First-principles data

r²SCAN predicts that AlCr3Hf2 [#166] has an avg. Bader charge (Hf) of 1.04 e, an avg. Bader charge (Cr) of -0.61 e and an avg. Bader charge (Al) of -0.25 e.
r²SCAN predicts that Ca5InPt2 [#140] has an avg. Bader charge (Ca) of 1.30 e, an avg. Bader charge (Pt) of -1.97 e and an avg. Bader charge (In) of -2.59 e.
r²SCAN gives Ir5MoTa4 [#123] an avg. Bader charge (Ta) of 1.28 e, an avg. Bader charge (Mo) of 0.90 e and an avg. Bader charge (Ir) of -1.20 e.
r²SCAN gives GePt2Si2 [#11] an avg. Bader charge (Pt) of -1.30 e, an avg. Bader charge (Ge) of 0.59 e and an avg. Bader charge (Si) of 1.00 e.
r²SCAN predicts that Mo2W [#2] has an avg. Bader charge (W) of -0.14 e and an avg. Bader charge (Mo) of 0.07 e.
r²SCAN predicts that O12Sr4Ti3Zr [#123] has an avg. Bader charge (Sr) of 1.64 e, an avg. Bader charge (Zr) of 2.65 e, an avg. Bader charge (Ti) of 2.34 e and an avg. Bader charge (O) of -1.35 e.
r²SCAN predicts that Ga2Hf2W [#127] has an avg. Bader charge (Hf) of 1.46 e, an avg. Bader charge (W) of -0.59 e and an avg. Bader charge (Ga) of -1.17 e.
r²SCAN gives C3Sc2V2 [#12] an avg. Bader charge (Sc) of 1.65 e, an avg. Bader charge (V) of 1.20 e and an avg. Bader charge (C) of -1.90 e.
r²SCAN predicts that Rh4Sn3Sr2Zn [#115] has an avg. Bader charge (Sr) of 1.41 e, an avg. Bader charge (Rh) of -0.93 e, an avg. Bader charge (Zn) of 0.21 e and an avg. Bader charge (Sn) of 0.23 e.
r²SCAN predicts that Ag2S6ScTi2 [#162] has an avg. Bader charge (Ag) of 0.55 e, an avg. Bader charge (Sc) of 1.82 e, an avg. Bader charge (Ti) of 1.81 e and an avg. Bader charge (S) of -1.09 e.
r²SCAN+rVV10 predicts that Rb3Pa2USe6 [C2/m] has an avg. Bader charge (Rb) of 0.77 e, an avg. Bader charge (Pa) of 1.90 e, an avg. Bader charge (U) of 1.73 e and an avg. Bader charge (Se) of -1.31 e.
r²SCAN+U predicts that F5FeY [#15] has an avg. Bader charge (Y) of 2.42 e, an avg. Bader charge (Fe) of 1.62 e and an avg. Bader charge (F) of -0.81 e.
r²SCAN+U gives Fe2O3 [Pna21] an avg. Bader charge (Fe) of 1.90 e and an avg. Bader charge (O) of -1.26 e.
r²SCAN predicts that Cd2Li14O9 [#147] has an avg. Bader charge (Li) of 0.88 e, an avg. Bader charge (Cd) of 1.01 e and an avg. Bader charge (O) of -1.59 e.
r²SCAN gives Cu4In9Mg11 [#65] an avg. Bader charge (Mg) of 1.51 e, an avg. Bader charge (Cu) of -1.48 e and an avg. Bader charge (In) of -1.19 e.
r²SCAN+rVV10 predicts that C15H9F5N2O [P-1] has an avg. Bader charge (C) of 0.36 e, an avg. Bader charge (H) of 0.07 e, an avg. Bader charge (O) of -1.16 e, an avg. Bader charge (N) of -0.81 e and an avg. Bader charge (F) of -0.67 e.